First-principles data

hydroxylated anatase TiO2(001), with 4.7 terminal OH per nm², surface Ti atom (bonded to 6 O; 1.5 Å below the adsorbate-free surface's top heavy atom) beside intact adsorbed SiHCl3, coverage 0.78 per nm²; PBEsol ΔSCF on r2SCAN+rVV10 geometries (remark: its lab check passed, but had no case like this; the real surface's full reconstruction is left out; its calibration, in a metal, may not carry over; less sure for a transition metal in a compound); Ti 2p3/2 core-level binding energy (CLBE, from the surface's pre-adsorption vacuum level, aligned to one measured peak) 462.89 eV
bare, unpassivated (001) surface of the C54 polymorph of TiSi<sub>2</sub>, surface Ti atom (bonded to H and 7 Si, and to C of the adsorbate; level with the adsorbate-free surface's top heavy atom) beside intact adsorbed SiH3(NiPr2), coverage = 0.64/nm2; PBEsol ΔSCF on r2SCAN+rVV10 geometries (remark: its lab check passed, but had no case like this; the thin slab distorts; the surface is metastable, as it has a lower form; its calibration, in a metal, may not carry over; a bond of the surface opens); BE(Ti 2p3/2) relative to the Fermi edge with single-line experimental calibration 453.86 eV